Calculated properties

Crystal, Symmetry, Case, Functional, Result
Ca5MgMn11BeP12, "P1, #1", -, DFT-r2SCAN, ΔHf -0.9 eV atom⁻¹
Zn14AuHf13O42, P1, compare: mixture, RPBE against the same mixture relaxed again, RPBE reaction energy for formation from the competing phases 89 meV/atom
Ce2ZnZr5N10, "Cm, #8", "point defect V_N (q = 0), N-rich chemical potentials", DFT-r2SCAN, formation energy E_f 0.2 eV
Nd2Ni12P7, P-6, -, DFT-r2SCAN, ρ 7.61 g/cm3; energy relative to competing phases 25 meV/atom; DOS at EF 0.44 per eV per atom
Ir3Pt19Cu2Si12, "P-42m, #111", -, DFT-r2SCAN, ρ 14.47 g/cm3; energy relative to competing phases 20 meV/atom; DOS at EF 0.26 per eV per atom
Th6Pd16Al7, "Fm-3m, #225", -, DFT-r2SCAN, G 45 GPa; Young's modulus 120 GPa
GaSiCN, "Pmc2_1, #26", -, DFT-r2SCAN, ΔHf -0.5 eV atom⁻¹
CaTiN2, "P4/nmm, #129", -, DFT-r2SCAN, ρ 3.58 g/cm3; cohesive energy (E_coh) 5.73 eV atom⁻¹
MgCu2Si2, I4/mmm, (102) surface, DFT-PBEsol, vacuum work function 4.3 eV
Ti4O5, I4/m, -, DFT-r2SCAN, ρ 5.00 g/cm3; energy relative to competing phases 56 meV/atom; cohesive energy (E_coh) 6.61 eV atom⁻¹; DOS at EF 0.39 per eV per atom
VW4, "I4/mmm, #139", (1 1 2) facet, DFT-r2SCAN, specific surface energy 3.8 J m-2
Ge2O3(TeO3), "P31m, #157", -, DFT-r2SCAN, calculated band gap Eg 2.5 eV